First-principles data

[GGA-PBEsol] chromium aluminum boride CrAlB (P2/m, no. 10): a = 2.849 Å, b = 2.848 Å, c lattice constant = 8.509 Å, ρ = 4.379 g/cc, mean distance to the closest neighbouring atom = 2.071 Å, mean bond length at the Cr site for 6-fold coordination = 2.129 Å
[HISS] KAsF6 (C2/m), (010) surface, 7.7 Å film: calculated smallest valence-to-conduction band gap at the same k-point = 9.732 eV
[r²SCAN] intermetallic Ca₄Pt₃Ag (R-3m, no. 166), (10-10) surface plane, 5.7 Å film (remark: doubtful: the cells may differ in a second way, such as a distortion that only some of them made, so their differences needn't come from the stated change): γ_surf = 0.8 J m-2
[LDA] VWAsP (Pmn21), (010) surface, 11.4 Å film: calculated bandgap energy = 0.0 eV
[GGA-PBEsol] ordered Sn₀.₁₂₅Ge₀.₁₂₅Si₀.₇₅ (Pmm2, no. 25), neutral point defect V_Ge, 32-atom cell, from the pure elements: defect formation energy = 3.3 eV
[rMS-RPBEl] TaIr2Ga (I4/mmm): average DOS within approximately ±0.2 eV of the Fermi level = 0.250 states/eV per atom, average Fermi velocity = 4.158 10⁵ m/s
[mBJ] copper silver niobium oxide CuAg₃Nb₄O₁₂ (P1, no. 1): calculated bandgap energy = 0.4 eV
[r²SCAN] Ti3MoCo2Si3 (Amm2), Hf substituting for Ti (site 2 of 2), 1 in 12: a = 3.458 Å, b = 10.79 Å, c lattice constant = 6.564 Å, average distance from the dopant site to its 11 nearest neighbors = 2.765 Å, change in average atomic volume = 0.977 %
[PET-OMat-S (machine-learned potential)] intermetallic Ca₆Ag₅PdAl₉ (P-1, no. 2), middle pair: pair interaction energy (negative = attractive) = -0.045 eV
[r²SCAN] potassium copper sulfide KCuS (P6₃/mmc, no. 194), neutral point defect V_Cu, 24-atom cell (remark: doubtful): net μ_spin per cell = 0.254 μ_B, maximum spin magnetic moment on a single atom = 0.045 μ_B
[r²SCAN] neodymium yttrium sulfide NdY₃S₆ (P2₁/m, no. 11): net magnetization = 0.3 Bohr magnetons per atom
[HSE] magnesium cadmium zinc oxide Mg₃CdZn₃O₇ (Cm, no. 8): calculated widest band gap in the vicinity of the Fermi level = 2.872 eV, calculated HOMO-LUMO gap = 2.872 eV
[HSE03] KZnScCl6 (C2): calculated bandgap energy = 5.0 eV
[r²SCAN] intermetallic VMo₄ (C2/m, no. 12), (001) surface plane, 10.7 Å film: vacuum work function = 3.9 eV
[BEEF-vdW] intermetallic LuSn₂ (Cmcm, no. 63), (001) surface plane, 6.4 Å film (remark: doubtful: it includes the strain energy of another functional's geometry): γ_surf = 0.9 J m-2
[PET-OMAD-S+D3(BJ) (machine-learned potential)] ordered ZrSnS₃.₅Se₀.₅ (Pm, no. 6), neutral point defect Zrᵢ, 24-atom cell, from the pure elements: defect formation energy = -3.5 eV
[MACE-MPA-0 (machine-learned potential)] intermetallic Pd₇Ni₅ (C2/m, no. 12): B0 = 169 GPa
[r²SCAN+rVV10] O₃SrTe (P2₁/c, no. 14), point defect P_O (site 3 of 3), 1 in 24: substitutional energy = 5.3 eV
[LDA] intermetallic PdAl₂ (Fm-3m, no. 225): average DOS within approximately ±0.4 eV of the Fermi level = 0.386 states/eV per atom
[GGA-PBEsol] intermetallic FePt₃ (P4/mmm, no. 123), point defect Al_Pt (site 2 of 2), 1 in 24: average DOS within approximately ±0.4 eV of the Fermi level = 0.879 states/eV per atom, net μ_spin per cell = 0.093 μ_B, maximum spin magnetic moment on a single atom = 3.291 μ_B
[SevenNet-l3i5 (machine-learned potential)] intermetallic Y₃TiGa₁₂ (P4/mmm, no. 123), neutral point defect Nᵢ, 32-atom cell, from the pure elements: defect formation energy = -0.1 eV
[LAK] intermetallic TiTaCr₄ (F-43m, no. 216), neutral point defect Ti_Cr, 24-atom cell, from the pure elements (remark: doubtful: it includes the strain energy of another functional's geometry): defect formation energy = 0.2 eV
[GGA-PBEsol] tin zinc oxide SnZnO₂ (Pm, no. 6), (010) surface plane, 5.1 Å film: E_vac − E_VBM = 5.0 eV
[PET-OMat-S (machine-learned potential)] tantalum chromium gallium carbide TaCrGaC (P-3m1, no. 164): V/N = 13 Å³/atom